First-principles data

r²SCAN with HSE06 band edges run on Y2ScInS6 (space group R3), Sc vacancy (remark: further charges may be stable) finished: (+3/+1) level relative to the valence band maximum = 0.65 eV, (+3/+1) level's depth below the conduction band minimum = 1.99 eV, (+1/-1) level relative to the valence band maximum = 1.03 eV, (+1/-1) level's depth below the conduction band minimum = 1.62 eV, (-1/-3) level relative to the valence band maximum = 1.34 eV, (-1/-3) level's depth below the conduction band minimum = 1.31 eV
r²SCAN with HSE06 band edges run on NdMoO4Br (space group P-1), Mo on Nd's site, site 2i at 0.1 0.36 0.23 (remark: further charges may be stable; 4f levels left out) finished: (+3/+2) level relative to the valence band maximum = 0.07 eV, (+3/+2) level's depth below the conduction band minimum = 3.00 eV, (+2/+1) level relative to the valence band maximum = 0.89 eV, (+2/+1) level's depth below the conduction band minimum = 2.17 eV, (+1/0) level relative to the valence band maximum = 1.17 eV, (+1/0) level's depth below the conduction band minimum = 1.90 eV
hybrid DFT (HSE06) run on alpha-quartz silica (space group P3221, #154), N_O-Zr_Si finished: (+2/+1) level relative to the valence band maximum = 1.55 eV, (+2/+1) level's depth below the conduction band minimum = 6.24 eV, (+1/0) level relative to the valence band maximum = 1.77 eV, (+1/0) level's depth below the conduction band minimum = 6.02 eV, (0/-1) level relative to the valence band maximum = 3.57 eV, (0/-1) level's depth below the conduction band minimum = 4.21 eV
DFT (r2SCAN) run on A-type lanthanum oxide, Ge_La-V_La (remark: the host may rearrange around Ge_La–v_La(-4); Ge_La–v_La(-4) may not be converged; Ge_La–v_La can rearrange into a lower defect) finished: (-2/-4) level relative to the valence band maximum = 3.05 eV
hybrid DFT (HSE06) run on WScN3 (space group P21/m, #11), Mg_Sc (remark: further charges may be stable) finished: (0/-1) level relative to the valence band maximum = 0.41 eV, (0/-1) level's depth below the conduction band minimum = 2.18 eV
DFT (r2SCAN) run on alpha-alumina (space group R-3c, #167), Cl_O-Mg_Al finished: (+2/0) level relative to the valence band maximum = -0.08 eV
hybrid DFT (HSE06) run on calcium pyrotantalate (Ca2Ta2O7) (space group C2/m, #12), Ca_i (remark: further charges may be stable) finished: (+2/+1) level relative to the valence band maximum = 4.89 eV, (+2/+1) level's depth below the conduction band minimum = 1.36 eV, (+1/0) level relative to the valence band maximum = 5.09 eV, (+1/0) level's depth below the conduction band minimum = 1.16 eV
hybrid DFT (HSE06) run on CaAcAgTe3 (space group P21/m), interstitial H finished: (+1/-1) level relative to the valence band maximum = 0.98 eV, (+1/-1) level's depth below the conduction band minimum = 0.50 eV